Crystal, Case, Functional, Remark, Log10 of the rate constant of the reaction from the adsorbed state in s⁻¹ (250 °C)
amorphous SiO₂ surface with an OH density of 4.1 nm⁻², "reaction [C2H3O2]* + Hf(NEtMe)4 → NEtMe* + [C2H3O2]Hf(NEtMe)3 (Hf(NEtMe)4 = tetrakis(ethylmethylamido)hafnium) at a full inhibitor layer of acetic acid (bound by AcOH + OH* → C2H3O2* + H2O; 3.4 per nm²), cell footprint 1.45 nm², gas pressure set to 10 Pa", transition-state theory on rev-vdW-DF2//r²SCAN+rVV10, not checked against measurements; an unconfirmed saddle; one patch of a glass that a learned potential made; the slab has a lower form; with estimated vibrations, 5.0